r2SCAN+rVV10 run on wurtzite CoO(0001) with 5.7 bridging OH per nm² (a model of cobalt's native oxide), carrying the product of O-H* + RuCpEt(CO)2 → O-RuEt(CO)2* + CpH, H2 adsorbed, 1.40 nm² cell finished: shortest distance from the molecule's H to the surface's Co = 2.71 Å, q_Bader of the adsorbed molecule = -0.01 e